Simulation summary

## 6-atom Ta nucleus on an Ir(111) substrate, lowest form found, unreacted with the surface
RPBE results
remark: the same calculation in r2SCAN+rVV10 missed its lab check; a larger cell may hold a lower, longer shape; rests on an intact structure that is metastable against reacting with the surface
energy cost of dividing into two surface-bound clusters with 4 and 2 atoms: 0.33 eV

## N at the coincidence interface of Cu(111) with bcc Ta(110), one solute atom per 0.78 nm², matched at 14:10 surface cells, rotated by 10.2°, Ta strained by 3.1% and -2.7%
r²SCAN results
remark: not checked against measurements; an idealized interface, with no sites tried inside the Ta; the conductor would break within itself first
free-surface segregation energy from an interstitial site in bulk Cu (negative if bound) (solute on the Ta fracture surface): -5.27 eV

## vacuum-separated ZrO$_{2}$ (101) slab containing 8 cation planes and constructed from the non-centrosymmetric orthorhombic structure (space group Pca2_1), polar axis c, 1×2 cell, with 3 × (OH⁻ added on the positive face and H⁺ added on the negative face) per 74 Å² cell
r²SCAN on r²SCAN+rVV10 geometries results
remark: not checked against measurements; includes the effect of the field from its faces' net charge
surface excess energy per unit area relative to the parent crystal and gaseous H$_{2}$O at 0 K, averaged over both sides: 1.075 J m⁻²
energy with respect to the bulk monoclinic (P21/c) phase and isolated H$_{2}$O at 0 K: 360.9 meV per cation
total-energy change per pair of compensating surface charges, relative to the bare film, with H$_{2}$O consumed (negative if favored): -2.550 eV

## gaseous RhCl2(OH)⁻, doublet, anion of: dichloro(hydroxo)rhodium
ωB97X-D3(BJ) results
Hirshfeld atomic charge of Rh: 0.22 e
lowest Cl Hirshfeld atomic charge: -0.47 e
most positive stockholder (Hirshfeld) charge of any Cl atom: -0.41 e
Hirshfeld charge of the hydroxo ligand: -0.34 e
Hirshfeld spin density on Rh: 0.83
lowest spin population on an individual chlorine atom from Hirshfeld analysis: -0.01

## gas-phase dissociative ionization e⁻ + SiCl3(OSiMe3) → SiCl3 + OSiMe3⁺ (rearranged) + 2 e⁻
ωB97M-V//ωB97X-D3(BJ) results
remark: not checked against measurements
0 K thermochemical limit for the reaction: 11.87 eV

## sublimation Ga2(C8H14BO)2(Me)4(s) → Ga2(C8H14BO)2(Me)4(g) (C8H14BO has SMILES [O-]B1C2CCCC1CCC2), molecular crystal, space group Ibam, 2 formula units per primitive cell
r²SCAN-D4//rev-vdW-DF2 results
remark: the same calculation in rev-vdW-DF2 missed its lab check on differences between like compounds
static sublimation energy without vibrational contributions: 130.3 kJ/mol
subl. enthalpy (298 K, ΔE$_{static}$ − 2RT approximation): 125.3 kJ/mol
dispersion component (D4) of the static energy of sublimation: 93.6 kJ/mol

## Si–C bond cleavage in the SiC or SiCO cluster model Si(OH)$_{2}$F-CH$_{2}$SiH$_{3}$ by HF in aqueous solution, 3 further explicit waters, etchant at 1 mol/L, a second alternative to the lowest path found, associative path
LC-ωPBE-D3(BJ)/SMD//B3LYP-D4 results
remark: this method missed its lab check
Gibbs free energy of activation ΔG‡ at 25 °C for the greatest climb from the reactants or any previously reached minimum: 156.3 kJ/mol

## hydrogen-passivated silicon (001) 2×1 surface at −1.5% strain parallel to the surface, neutral P atom on Si's site, 2.29 nm² cell
r²SCAN+rVV10 results
remark: this method missed its lab check
energy change on moving the atom from the ninth to the sixth layer: 0.01 eV
segregation energy from the ninth atomic layer to the top atomic layer, with that site's H gone to the gas as ½ H2 (negative if favourable): -0.63 eV